- filled skutterudite As$_{12}$Fe$_{4}$Pr, neutral interstitial iron, supercell of 34 atoms: vdW-DF2 (remark: doubtful) total spin moment m$_{s}$ of the cell 0.614 μB, largest atomic spin magnetic moment 2.081 μB
- Zr2Nb2C3 [C2/m], (001) surface, 10.7 Å film: DFT-PBEsol electronic density of states near the Fermi level (within about 0.2 eV) 0.642 states/eV per atom
- Co$_{4}$Hf$_{3}$Si$_{6}$Zr$_{3}$ [Amm2]: DFT-r2SCAN a-axis length 12.80 Å, b-axis lattice constant 3.815 Å, lattice constant c 9.959 Å
- Mg$_{3}$SnZn$_{2}$ [P4/mmm], neutral vacancy on the zinc sublattice, supercell of 54 atoms: HSEsol (remark: doubtful) electronic density of states near the Fermi level (within about 0.4 eV) 0.283 states/eV per atom
- AgNi$_{6}$S$_{8}$ [R$\bar{3}$], selenium replacing sulfur (next to 1 Ag and 3 Ni), 1 of 16 replaced: PBEsol+DMFT maximum dynamically screened moment of a d shell in the paramagnetic state 0.149 μB, maximum equal-time d-shell moment 1.085 μB
- Ba2SrCaS4 [Cmmm]: DFT-PBEsol compression modulus 51 GPa
- MoSe$_{4}$Ti [C2/m]: HSE06+D3(BJ) (remark: doubtful: it includes the strain energy of another functional's geometry) enthalpy of formation -0.85 eV/atom
- NO$_{5}$Sc$_{5}$ [C2/m], (100)-oriented surface, 4.7-Å-thick slab: DFT-PBEsol E$_{surf}$ 2.65 J/m^2
- LiLa2ReO6 [P21/c]: DFT-r2SCAN (remark: doubtful: differences from other cells or methods may come from unequal k-meshes, smearings or other settings) largest atomic spin magnetic moment 1.033 μB
- In$_{5}$LaRu [P4/mmm], neutral indium-on-ruthenium antisite defect, supercell of 28 atoms: DFT-PBEsol electronic density of states near the Fermi level (within about 0.4 eV) 0.435 states/eV per atom
- HfTaMn2 [P4/mmm], (110) surface, 8.7 Å film: DFT (LDA) electronic density of states near the Fermi level (within about 0.2 eV) 1.079 states/eV per atom, spin polarisation near the Fermi level -27.81 %, largest atomic spin magnetic moment 1.455 μB
- BiFeO$_{4}$ [Cmmm], neutral bismuth-on-iron antisite defect, supercell of 24 atoms: DFT-r2SCAN electronic density of states near the Fermi level (within about 0.4 eV) 0.136 states/eV per atom, spin polarisation near the Fermi level -44.60 %, total spin moment m$_{s}$ of the cell 14.02 μB, largest atomic spin magnetic moment 4.012 μB
- Ba$_{3}$Cd$_{3}$Ga$_{6}$LiZn$_{2}$ [C2]: optB88-vdW electronic density of states near the Fermi level (within about 0.4 eV) 0.497 states/eV per atom
- ordered Ba$_{0.5}$Ca$_{0.5}$O [Pnma], scandium replacing barium, 1 of 8 replaced: PBE0 calculated width of the largest electronic gap close to E$_{F}$ 3.652 eV, calculated occupied-unoccupied gap 1.126 eV, total spin moment m$_{s}$ of the cell 1 μB, largest atomic spin magnetic moment 0.064 μB
- V₂GaC [P6₃/mmc], Cu replacing Ga, on 1 of 8 sublattice sites: DFT-r2SCAN electronic density of states near the Fermi level (within about 0.4 eV) 0.566 states/eV per atom
- HfZrTaS6 [Cm], sheet, 1 layer: HSE06+D3(BJ) electronic density of states near the Fermi level (within about 0.2 eV) 0.216 states/eV per atom
- GaLa$_{4}$Sn$_{3}$ [Pmm2], zinc replacing gallium, 1 of 4 replaced: PET-MAD-S 1.6 (machine-learned potential) ΔE$_{sub}$ 0.62 eV
- manganese ditelluride [Cmcm], aluminum replacing manganese, 1 of 8 replaced: rVV10 a-axis length 3.920 Å, b-axis lattice constant 6.632 Å, lattice constant c 12.45 Å, ⟨d$_{NN}$⟩ (dopant site, 6-fold coordination) 2.821 Å, lattice volume change on a per-atom basis 1.292 %
- Ga2Al4As5Sb [R3], B substituting for Ga (next to 4 As), 1 in 8: r²SCAN+rVV10 ΔE$_{sub}$ 1.93 eV
- Pb$_{7}$S$_{3}$Se$_{4}$ [C2/m], chlorine replacing sulfur (site 1 of 2), 1 of 9 replaced: DFT-r2SCAN a-axis length 7.514 Å, b-axis lattice constant 4.308 Å, lattice constant c 24.77 Å, ⟨d$_{NN}$⟩ (dopant site, 6-fold coordination) 3.168 Å, lattice volume change on a per-atom basis 0.846 %
- Co$_{3}$Si$_{5}$V [I$\bar{4}$m2], nickel replacing cobalt (next to 8 Si), 1 of 12 replaced: AM05 electronic density of states near the Fermi level (within about 0.4 eV) 0.341 states/eV per atom
- Sn2HfF8 [C2/m], sheet, 2 layers: DFT-HSE06 ionisation energy 7.18 eV
- InNiO$_{3}$ [Pnma]: DFT-PBEsol (remark: doubtful: two programs disagree under PBEsol) total magnetic moment per atom 0.14 μB per atom
- InAl4PSb4 [I-4], (100) surface, 14.4 Å film: DFT-HSE06 ionisation energy 5.30 eV